Computed values

Q: What does PBE+D3(BJ) give for an Au-for-Zn substitution (Au_Zn) in Sn₂ZnO₃ (P2₁/m) (on 1 of 4 sublattice sites)?
A: The unit-cell parameter a is 6.162 Å, the b-axis length is 3.898 Å, the cell parameter along the c axis is 8.371 Å, the average of the 4 shortest interatomic distances from the doping site is 2.566 Å and the lattice volume change on a per-atom basis is -3.991 %.

Task: estimate the r2SCAN+rVV10 result for the (1 1 0) surface of TiZrCN (P4/mmm) (9.0 Å thick film).
Answer: mean density of states in a window of roughly ±0.2 eV centred on E_F 0.260 states/eV per atom

Q: What does PBE give for a P-for-Te substitution (P_Te) (site 6 of 6) in ordered Hg₀.₅Zn₀.₅Te (P3m1) (doped with 16.7% phosphorus)?
A: The theoretical occupied-unoccupied gap is 0.000 eV.

Task: estimate the r²SCAN result for Al5InP2As3Sb (Cm) (remark: doubtful).
Answer: hole effective mass (harmonic mean over directions) 0.266 m₀

Task: estimate the PBE result for NaLaHf₂O₆ (I-42m).
Answer: hole effective mass (harmonic mean over directions) 1.232 m₀

Q: What does PBE give for an atomically thin sheet of ordered GeTe₀.₂₅Se₀.₇₅ (remark: doubtful)?
A: The average electron effective mass is 0.26 m₀.

Task: estimate the PW91 result for Pb8SeS3Te4 (R-3m) (remark: doubtful: it includes the strain energy of another functional's geometry).
Answer: formation enthalpy -0.47 eV atom⁻¹

Task: estimate the r²SCAN result for a neutral Al vacancy (next to 4 As) in Al4PAs2Sb (P3m1) (32-atom cell, from the pure elements) (remark: doubtful).
Answer: E_form 3.73 eV

Task: estimate the PBEsol0 result for a neutral Se vacancy (3-fold site) in Sc2Se2Te (R3m) (under -1% of biaxial strain in the (0001) plane, 35-atom cell) (remark: doubtful).
Answer: total spin moment per cell 0.000 μB

Task: estimate the PBE result for the (10-10) surface of FePd (R-3m) (6.3 Å thick film).
Answer: net magnetization 1.67 μB/atom

Q: What does LDA give for the (1 1 0) surface of TiGeSi (Fdd2) (8.5 Å thick film)?
A: The mean density of states in a window of roughly ±0.2 eV centred on E_F is 0.518 states/eV per atom.

Q: What does PBEsol give for a neutral Al vacancy (site 2 of 2) in GaAl3N4 (C222) (under -2.4% of biaxial strain in the (110) plane ({100} on the underlying cubic axes), 32-atom cell, from the pure elements) (remark: doubtful: the cell, or its vacuum, may be too small for this result)?
A: The E_form is 8.77 eV.